First-principles data

Task: estimate the r²SCAN result for orthorhombic PrGeSi (Imma, orthorhombic).
Answer: interband contribution to ε2 at 3 eV 14 and interband contribution to ε2 at 5 eV 10

Task: estimate the r²SCAN result for orthorhombic Ba4Pt3Au (Pmm2, orthorhombic).
Answer: interband contribution to ε2 at 0.5 eV 10, interband contribution to ε2 at 0.75 eV 5.0, interband contribution to ε2 at 1 eV 6.6, interband contribution to ε2 at 1.25 eV 9.1, interband contribution to ε2 at 1.5 eV 12 and interband contribution to ε2 at 2 eV 14

Task: estimate the r²SCAN result for monoclinic Sr2InGa2 (C2/m, monoclinic).
Answer: interband contribution to ε2 at 0.5 eV 24, interband contribution to ε2 at 0.75 eV 19, interband contribution to ε2 at 1 eV 18, interband contribution to ε2 at 1.25 eV 23, interband contribution to ε2 at 1.5 eV 24 and interband contribution to ε2 at 2 eV 23

Task: estimate the r²SCAN result for monoclinic Ba3Ag2Al4 (C2/m, monoclinic).
Answer: interband contribution to ε2 at 3 eV 10 and interband contribution to ε2 at 5 eV 4.2

Q: What does r²SCAN give for orthorhombic Zr3NiPt2ZnIn2 (Amm2, orthorhombic)?
A: The interband contribution to ε2 at 0.5 eV is 24, the interband contribution to ε2 at 0.75 eV is 28, the interband contribution to ε2 at 1 eV is 29, the interband contribution to ε2 at 1.25 eV is 24, the interband contribution to ε2 at 1.5 eV is 28 and the interband contribution to ε2 at 2 eV is 26.

Q: What does r2SCAN+rVV10 give for rhombohedral Hf2BCl2 (R-3m, rhombohedral)?
A: The interband contribution to ε2 at 0.5 eV is 0.00, the interband contribution to ε2 at 0.75 eV is 0.00, the interband contribution to ε2 at 1 eV is 0.04, the interband contribution to ε2 at 1.25 eV is 0.63, the interband contribution to ε2 at 1.5 eV is 3.1 and the interband contribution to ε2 at 2 eV is 4.2.

Task: estimate the r2SCAN+rVV10 result for monoclinic NaCuScTe3 (P21/m, monoclinic).
Answer: interband contribution to ε2 at 0.5 eV 12, interband contribution to ε2 at 0.75 eV 9.2, interband contribution to ε2 at 1 eV 3.8, interband contribution to ε2 at 1.25 eV 2.7, interband contribution to ε2 at 1.5 eV 2.5 and interband contribution to ε2 at 2 eV 8.1

Q: What does r²SCAN give for tetragonal MgIn4Sn4 (I4/mmm, tetragonal)?
A: The interband contribution to ε2 at 3 eV is 6.9 and the interband contribution to ε2 at 5 eV is 1.3.

Task: estimate the r²SCAN result for Pd9Ga2Sn (P4/mmm).
Answer: interband contribution to ε2 at 3 eV 13 and interband contribution to ε2 at 5 eV 5.2

Task: estimate the r²SCAN result for MgZn2-type ThTc2.
Answer: interband contribution to ε2 at 0.5 eV 122, interband contribution to ε2 at 0.75 eV 87, interband contribution to ε2 at 1 eV 65, interband contribution to ε2 at 1.25 eV 49, interband contribution to ε2 at 1.5 eV 53 and interband contribution to ε2 at 2 eV 37

Task: estimate the r²SCAN result for tetragonal SrAg8Ga4 (I4/mmm, tetragonal).
Answer: interband contribution to ε2 at 0.5 eV 83, interband contribution to ε2 at 0.75 eV 45, interband contribution to ε2 at 1 eV 46, interband contribution to ε2 at 1.25 eV 36, interband contribution to ε2 at 1.5 eV 30 and interband contribution to ε2 at 2 eV 19

Task: estimate the r²SCAN result for tetragonal CoNi2Pt (I-4m2, tetragonal).
Answer: interband contribution to ε2 at 3 eV 13 and interband contribution to ε2 at 5 eV 5.6